Computed values

crystal	system	theory	remark	result
the gas-phase reaction Zr(SiH3)(OMe)3 → Zr(SiH3)(OMe)2 + OMe	-	ωB97M-V//PBE0-D3(BJ)	not checked against measurements	bond dissociation enthalpy at 298 K 493.6 kJ mol⁻¹; reaction free energy at 298 K and 1 bar 443 kJ mol⁻¹; reaction free energy at 500 K and 1 bar 405 kJ mol⁻¹; reaction free energy at 700 K and 1 bar 368 kJ mol⁻¹
gas-phase reaction SnEt4 → SnEt3 + Et	-	CCSD(T)//PBE0-D3(BJ)	-	bond dissociation enthalpy at 298 K 274.8 kJ mol⁻¹
the gas-phase reaction ZnMe(iBu) → ZnMe + iBu	-	r2SCAN-D4//PBE0-D3(BJ)	the same calculation in ωB97M-V missed its lab check	bond dissociation enthalpy at 298 K 269.1 kJ mol⁻¹
gas-phase reaction AsHCl2 → AsCl2 + H	-	r2SCAN-D4//PBE0-D3(BJ)	-	bond dissociation enthalpy at 298 K 264.5 kJ mol⁻¹
the gas-phase reaction WF5(OiPr) → WF5 + OiPr	-	PBE0-D3(BJ)	not checked against measurements	bond dissociation enthalpy at 298 K 379.8 kJ mol⁻¹; ΔrS(298 K, 1 bar) 197 J/(mol K)
gas-phase reaction AsMe2F → AsMe2 + F	-	PBE0-D3(BJ)	-	bond dissociation enthalpy at 298 K 441.0 kJ mol⁻¹; ΔrS(298 K, 1 bar) 136 J/(mol K)
the gas-phase reaction WF6(SMe2) → WF6 + Me2S	-	ωB97M-V//PBE0-D3(BJ)	this method missed its lab check	bond dissociation enthalpy at 298 K 15.7 kJ mol⁻¹; reaction free energy at 298 K and 1 bar -31 kJ mol⁻¹; reaction free energy at 500 K and 1 bar -63 kJ mol⁻¹; reaction free energy at 700 K and 1 bar -95 kJ mol⁻¹
gas-phase reaction GeMe3 → GeMe2 + Me	-	ωB97M-V//PBE0-D3(BJ)	a structure keeps a stray imaginary mode	bond dissociation enthalpy at 298 K 201.5 kJ mol⁻¹; reaction free energy at 298 K and 1 bar 156 kJ mol⁻¹; reaction free energy at 500 K and 1 bar 126 kJ mol⁻¹; reaction free energy at 700 K and 1 bar 96 kJ mol⁻¹
gas-phase reaction Ge(NH2)(NMe2)3 → Ge(NH2)(NMe2)2 + NMe2	-	ωB97M(2)//PBE0-D3(BJ)	not checked against measurements	bond dissociation enthalpy at 298 K 316.0 kJ mol⁻¹
the gas-phase reaction Si(CF3)(OMe)3 → Si(OMe)3 + CF3	-	CCSD(T)//PBE0-D3(BJ)	-	bond dissociation enthalpy at 298 K 395.6 kJ mol⁻¹
the gas-phase reaction NH3 → NH2 + H	-	ωB97M(2)//PBE0-D3(BJ)	not checked against measurements	bond dissociation enthalpy at 298 K 450.0 kJ mol⁻¹
gas-phase reaction InF3(NMe3) → InF3 + NMe3	-	ωB97M(2)//PBE0-D3(BJ)	this method missed its lab check	bond dissociation enthalpy at 298 K 167.4 kJ mol⁻¹
gas-phase reaction AlEt3(C2H4) → AlEt3 + C2H4	-	ωB97M(2)//PBE0-D3(BJ)	this method missed its lab check; a ligand is only loosely held	bond dissociation enthalpy at 298 K 32.7 kJ mol⁻¹
the gas-phase reaction Ti(CH2Ph)(NMe2)3 → Ti(NMe2)3 + CH2Ph	-	ωB97M-V//PBE0-D3(BJ)	unsure, as CCSD(T) disagrees	bond dissociation enthalpy at 298 K 231.2 kJ mol⁻¹; reaction free energy at 298 K and 1 bar 173 kJ mol⁻¹; reaction free energy at 500 K and 1 bar 132 kJ mol⁻¹; reaction free energy at 700 K and 1 bar 91 kJ mol⁻¹
gas-phase reaction Zr(tBu)(OMe)3 → Zr(OMe)3 + tBu	-	r2SCAN-D4//PBE0-D3(BJ)	not checked against measurements	bond dissociation enthalpy at 298 K 224.2 kJ mol⁻¹
gas-phase reaction CuCp → Cu + Cp	-	PBE0-D3(BJ)	not checked against measurements	bond dissociation enthalpy at 298 K 211.5 kJ mol⁻¹; ΔrS(298 K, 1 bar) 149 J/(mol K)
gas-phase reaction Si2Cl6 → Si(SiCl3)Cl2 + Cl	-	ωB97M(2)//PBE0-D3(BJ)	-	bond dissociation enthalpy at 298 K 450.2 kJ mol⁻¹
gas-phase reaction Zr(MeCp)Et3 → Zr(MeCp)Et2 + Et	-	PBE0-D3(BJ)	not checked against measurements	bond dissociation enthalpy at 298 K 248.6 kJ mol⁻¹; ΔrS(298 K, 1 bar) 183 J/(mol K)
the gas-phase reaction Hf(OH) → Hf + OH	-	PBE0-D3(BJ)	not checked against measurements; spin-orbit coupling is treated only roughly	bond dissociation enthalpy at 298 K 520.7 kJ mol⁻¹; ΔrS(298 K, 1 bar) 106 J/(mol K)
the gas-phase reaction Se(iBu)2 → Se(iBu) + iBu	-	ωB97M(2)//PBE0-D3(BJ)	-	bond dissociation enthalpy at 298 K 277.7 kJ mol⁻¹
gas-phase reaction InMe2Et → InMeEt + Me	-	PBE0-D3(BJ)	not checked against measurements	bond dissociation enthalpy at 298 K 254.5 kJ mol⁻¹; ΔrS(298 K, 1 bar) 144 J/(mol K)
gas-phase reaction AlMe2Cl(NHMe2) → AlMe2Cl + HNMe2	-	ωB97M-V//PBE0-D3(BJ)	this method missed its lab check	bond dissociation enthalpy at 298 K 134.4 kJ mol⁻¹; reaction free energy at 298 K and 1 bar 83 kJ mol⁻¹; reaction free energy at 500 K and 1 bar 48 kJ mol⁻¹; reaction free energy at 700 K and 1 bar 14 kJ mol⁻¹
gas-phase reaction AlMe2(OMe) → AlMe(OMe) + Me	-	ωB97M(2)//PBE0-D3(BJ)	not checked against measurements	bond dissociation enthalpy at 298 K 350.8 kJ mol⁻¹
gas-phase reaction NHBr2 → NHBr + Br	-	ωB97M(2)//PBE0-D3(BJ)	not checked against measurements	bond dissociation enthalpy at 298 K 164.4 kJ mol⁻¹
gas-phase reaction Ni(C2H4)(CO)3 → Ni(CO)3 + C2H4	-	CCSD(T)//PBE0-D3(BJ)	-	bond dissociation enthalpy at 298 K 85.5 kJ mol⁻¹
the gas-phase reaction W(CO)5(thf) → W(CO)4(thf) + CO	thf: tetrahydrofuran	CCSD(T)//PBE0-D3(BJ)	-	bond dissociation enthalpy at 298 K 146.9 kJ mol⁻¹
the gas-phase reaction GeH2I2 → GeHI2 + H	-	ωB97M-V//PBE0-D3(BJ)	-	bond dissociation enthalpy at 298 K 316.5 kJ mol⁻¹; reaction free energy at 298 K and 1 bar 279 kJ mol⁻¹; reaction free energy at 500 K and 1 bar 254 kJ mol⁻¹; reaction free energy at 700 K and 1 bar 227 kJ mol⁻¹
gas-phase reaction TiF4(OMe2) → TiF4 + Me2O	-	r2SCAN-D4//PBE0-D3(BJ)	not checked against measurements	bond dissociation enthalpy at 298 K 61.4 kJ mol⁻¹
the gas-phase reaction SnI4 → SnI3 + I	-	CCSD(T)//PBE0-D3(BJ)	-	bond dissociation enthalpy at 298 K 221.4 kJ mol⁻¹
gas-phase reaction HfF3Cl → HfF2Cl + F	-	r2SCAN-D4//PBE0-D3(BJ)	not checked against measurements	bond dissociation enthalpy at 298 K 661.8 kJ mol⁻¹
gas-phase reaction SnF4(AsH3) → SnF4 + AsH3	-	PBE0-D3(BJ)	not checked against measurements	bond dissociation enthalpy at 298 K 44.5 kJ mol⁻¹; ΔrS(298 K, 1 bar) 129 J/(mol K)
gas-phase reaction CaCp2 → CaCp + Cp	-	PBE0-D3(BJ)	not checked against measurements	bond dissociation enthalpy at 298 K 383.0 kJ mol⁻¹; ΔrS(298 K, 1 bar) 183 J/(mol K)